Formula, System, Theory, Remark, Etch product desorption energy [eV]
ZnF₂ (110), "reaction Zn(OH)* + F* → Zn vacancy + ZnF(OH)(g) at a top Zn atom (originally bonded to 5 F), cell area 1.65 nm²", r2SCAN+rVV10, not checked against measurements, 4.27
FeCl₂ (101̄4), "reaction Fe(hfac)* + Cl* → Fe vacancy + FeCl(hfac)(g) at a top Fe atom (originally bonded to 5 Cl), cell area 1.50 nm²", rev-vdW-DF2//r2SCAN+rVV10, not checked against measurements; includes a rearrangement of the surface; its electronic state is in doubt; the vacancy's form may be peculiar to r2SCAN+rVV10, 0.74
SnF4(001), "reaction SnI2* + 2 F* → Sn vacancy + SnF2I2(g) at a top Sn atom (originally bonded to 6 F), 1.65 nm² cell", ωB97M-V//r2SCAN+rVV10, not checked against measurements; a state may be metastable, 2.81
(100) surface of β-ZrF₄ with one ZrF₄ unit added, "reaction ZrI* + 3 F* → ZrF3I(g) at the added Zr atom (originally bonded to 6 F), cell area 1.54 nm²", ωB97M-V//r2SCAN+rVV10, not checked against measurements, 2.00
HfF₄ (100), "reaction Hf(OiPr)3* + F* → Hf vacancy + HfF(OiPr)3(g) at a top Hf atom (originally bonded to 6 F), cell area 1.52 nm²", rev-vdW-DF2//r2SCAN+rVV10, not checked against measurements; a state may be metastable, 3.10
surface-fluorinated monoclinic ZrO₂(1̄11) (F coverage: 18.0 atoms/nm²), "reaction Zr(Me2amd)3* + F* → Zr vacancy + ZrF(Me2amd)3(g) (Me2amd = N,N'-dimethylacetamidinate) at a top Zr atom (originally bonded to 6 F; already out on the surface, 6.4 Å from its lattice site), reconstructed surface, 1.33 nm² cell", ωB97M-V//r2SCAN+rVV10, "not checked against measurements; the surface has many rebuilt forms, and lower ones may exist; the surface is metastable, as it has a lower form", 4.24
ScF₃(100) (5-fold-coordinated site), "reaction Sc(NH2)3* → Sc vacancy + Sc(NH2)3(g) at a top Sc atom (originally bonded to 5 F), cell area 1.62 nm²", HSE06-D3(BJ)//r2SCAN+rVV10, not checked against measurements; a state may be metastable; includes a rearrangement of the surface; the vacancy's form may be peculiar to r2SCAN+rVV10, 6.18
CuCl (110), "reaction Cu(CH3CN)* + Cl* → Cu vacancy + CuCl(CH3CN)(g) at a top Cu atom (originally bonded to 3 Cl), cell area 1.60 nm²", RPBE//r2SCAN+rVV10, "not checked against measurements; the whole slab distorted, so it may not be the real surface", 0.16
LaF3(0001), "reaction La(tfac)* + 2 F* → La vacancy + LaF2(tfac)(g) (tfac = trifluoroacetylacetonate) at a top La atom (originally bonded to 9 F), 1.33 nm² cell", r2SCAN+rVV10, not checked against measurements, 6.10
MgCl₂ (101̄4), "reaction Mg(dmae)* + Cl* → Mg vacancy + MgCl(dmae)(g) (dmae = 2-dimethylaminoethoxide) at a top Mg atom (originally bonded to 5 Cl), cell area 1.56 nm²", RPBE//r2SCAN+rVV10, not checked against measurements, 2.15
α-AlF₃ (112̄0), "reaction AlBr3* → Al vacancy + AlBr3(g) at a top Al atom (originally bonded to 5 F), cell area 1.39 nm²", ωB97M-V//r2SCAN+rVV10, not checked against measurements; a state may be metastable, 3.14
clean β-Ga₂O₃(010) surface, "reaction GaCl3(PEt3)* + 3 H* (on O) → Ga vacancy holding 3 H + GaCl3(PEt3)(g) at a top Ga atom (originally bonded to 3 O), cell area 1.37 nm²", HSE06-D3(BJ)//r2SCAN+rVV10, "not checked against measurements; a state may be metastable; the surface is metastable, as it has a lower form", 3.26
CaF₂ (111), "reaction Ca(C2H5)* + F* → Ca vacancy + CaF(C2H5)(g) at a top Ca atom (originally bonded to 7 F), cell area 1.52 nm²", rev-vdW-DF2//r2SCAN+rVV10, not checked against measurements, 5.50
MnCl₂ (101̄4), "reaction Mn(en)* + 2 Cl* → Mn vacancy + MnCl2(en)(g) (en = ethylenediamine) at a top Mn atom (originally bonded to 5 Cl), cell area 1.58 nm²", r2SCAN+rVV10, not checked against measurements, 2.66
"surface-fluorinated α-Al₂O₃(0001), 10.2 F nm⁻²", "reaction Al(NH2)* + 2 F* → Al vacancy + AlF2(NH2)(g) at a top Al atom (originally bonded to 3 F and 3 O), reconstructed surface, 1.37 nm² cell", r2SCAN+rVV10, "not checked against measurements; the surface has many rebuilt forms, and lower ones may exist", 5.62
"chlorinated monoclinic HfO2(-111), with 9.2 Cl per nm²", "reaction Hf(CH3COO)3* + Cl* → Hf vacancy + HfCl(CH3COO)3(g) at a top Hf atom (originally bonded to 4 O and 3 Cl), 1.31 nm² cell", rev-vdW-DF2//r2SCAN+rVV10, not checked against measurements; includes the strain of a crowded layer; may include a rearrangement of the surface, 2.86
LaCl₃ (101̄0), "reaction La(SCH3)* + 2 Cl* → La vacancy + LaCl2(SCH3)(g) at a top La atom (originally bonded to 8 Cl), cell area 1.96 nm²", r2SCAN+rVV10, not checked against measurements, 5.36
F-covered bixbyite Y₂O₃(111) with 3.1 F atoms per nm², "reaction Y(NMe2)2* + F* → Y vacancy + YF(NMe2)2(g) at a top Y atom (originally bonded to 3 O and 3 F), cell area 1.94 nm²", r2SCAN+rVV10, not checked against measurements; a state may be metastable, 7.45
amorphous HfF₄ model, "reaction Hf(OCH3)4* → Hf vacancy + Hf(OCH3)4(g) at a top Hf atom (originally bonded to 6 F), cell area 1.39 nm²", r2SCAN+rVV10, not checked against measurements; a state may be metastable; one site of one small amorphous model, 3.97
CoCl₂(101̄4) slab with one more CoCl₂ unit, "reaction Co(C2H5)* + Cl* → CoCl(C2H5)(g) at the added Co atom (originally bonded to 4 Cl), cell area 1.49 nm²", RPBE//r2SCAN+rVV10, not checked against measurements; another spin state is close in energy; its electronic state is in doubt, 0.83
BaF₂ (111), "reaction Ba(Me2amd)* + F* → Ba vacancy + BaF(Me2amd)(g) (Me2amd = N,N'-dimethylacetamidinate) at a top Ba atom (originally bonded to 7 F), cell area 1.48 nm²", r2SCAN+rVV10, not checked against measurements, 5.32
GaF3(01-12) at its sixfold site, "reaction Ga(OCH3)3* → Ga vacancy + Ga(OCH3)3(g) at a top Ga atom (originally bonded to 6 F), 2.01 nm² cell", ωB97M-V//r2SCAN+rVV10, not checked against measurements; a state may be metastable, 5.23
LiF (100), "reaction Li(acnac)* → Li vacancy + Li(acnac)(g) (acnac = 4-iminopent-2-en-2-olate) at a top Li atom (originally bonded to 5 F), cell area 1.18 nm²", RPBE//r2SCAN+rVV10, not checked against measurements, 1.18
InF3(01-12), "reaction In(CF3COO)2* + F* → In vacancy + InF(CF3COO)2(g) at a top In atom (originally bonded to 6 F), 1.17 nm² cell", ωB97M-V//r2SCAN+rVV10, not checked against measurements; a state may be metastable, 4.74